(110) L10 FeNi surface (space group P4/mmm, no. 123), 8.7 Å thick layer / PBEsol / net magnetization: 1.7 μB/atom
intermetallic RhCo (space group Pmmn, no. 59) / LDA / net magnetization: 0.8 μB/atom
iron platinum nickel boride (Fe2PtNiB2) (space group Fmm2, no. 42) / PBE / net magnetization: 0.7 μB/atom
iron nickel sulfide (FeNiS2), two-dimensional crystal / r²SCAN / net magnetization: 0.8 μB/atom
iron nickel iodide (FeNiI4) (space group P2_1/m, no. 11), two-dimensional crystal, 1 layer thick / r²SCAN / net magnetization: 1.0 μB/atom
(100) intermetallic Fe3PtNi2 surface (space group C2/m, no. 12), 3.8 Å thick layer / PBEsol / net magnetization: 1.7 μB/atom
(110) Heusler Co2SnTi surface, 6.4 Å thick layer / PBEsol / net magnetization: 0.0 μB/atom
Au, (001) film, about 10 Å thick, with Fe for the outermost Au / RPBE / net magnetization: 1.3 μB/atom
RuFe2Ni (space group P4/mmm), (110) surface, 6.3 Å film / LDA (VWN) / net magnetization: 1.7 μB/atom
Fe3NiB4 (space group Imm2) / PBEsol / net magnetization: 0.4 μB/atom
cesium chromium chloride (CsCrCl3) (space group C2/m, no. 12), (100) face, 12.4 Å thick layer / LDA (remark: not the ground state) / net magnetization: 0.8 μB/atom
(110) intermetallic Fe2CoPd surface (space group P4/mmm, no. 123), 7.8 Å thick layer / r²SCAN / net magnetization: 2.1 μB/atom
intermetallic TaTi3 (space group Fm-3m, no. 225) / PBE / net magnetization: 0.3 μB/atom
Ti2VSnS4Se4, sheet / PBE / net magnetization: 0.1 μB/atom
Co (space group Fm-3m) / r²SCAN / net magnetization: 1.8 μB/atom [lab value: saturation moment per atom = 1.7 μB (close-packed cubic)]
sodium lithium manganese chloride (NaLi5MnCl8) (space group Immm, no. 71) / PBE / net magnetization: 0.3 μB/atom
KCuMnS2 (space group I-4m2), (100) surface, 5.8 Å film / PBEsol / net magnetization: 0.9 μB/atom
(010) intermetallic Fe2Co surface (space group Fmmm, no. 69), 7.9 Å thick layer / AM05 / net magnetization: 2.3 μB/atom
S3SeSnV (space group Cm, no. 8) / PBE+D3(BJ) / net magnetization: 0.1 μB/atom
alpha′-CoFe / PBE / net magnetization: 2.2 μB/atom [lab value: saturation moment per atom = 2.5 μB (0 K)]
(100) intermetallic Mn2FeSn surface (space group Ama2, no. 40), 4.2 Å thick layer / RPBE / net magnetization: 2.3 μB/atom
(10-10) BCFe surface (space group P6_3mc, no. 186), 9.4 Å thick layer / PBE / net magnetization: 0.9 μB/atom
intermetallic CoRu (space group P4/mmm, no. 123) / PBEsol (remark: doubtful) / net magnetization: 0.2 μB/atom
MnPtSe4, sheet / r²SCAN / net magnetization: 0.5 μB/atom
intermetallic MgMn6Sn6 (space group P6/mmm, no. 191) / LDA / net magnetization: 1.1 μB/atom
H2NiO2 (space group P-3m1), sheet, 4 layers / r2SCAN+rVV10 / net magnetization: 0.4 μB/atom
FeCrSi2 (space group P21), (001) surface, 13.5 Å film / PBEsol / net magnetization: 0.3 μB/atom
(11-20) intermetallic CoCu surface (space group P-6m2, no. 187), 6.1 Å thick layer / PBEsol / net magnetization: 0.9 μB/atom
As2MnNiO6 (space group R3m, no. 160) / PBEsol / net magnetization: 0.5 μB/atom
Bi2MnS2Te2 (space group R3m, no. 160), two-dimensional crystal, 1 layer thick / rev-vdW-DF2 / net magnetization: 0.7 μB/atom
iron aluminum fluoride (FeAlF5) (space group Immm, no. 71) / PBEsol / net magnetization: 0.6 μB/atom
nickel vanadium oxide (NiV2O6) (space group C2/m, no. 12), two-dimensional crystal, 1 layer thick / rev-vdW-DF2 / net magnetization: 0.2 μB/atom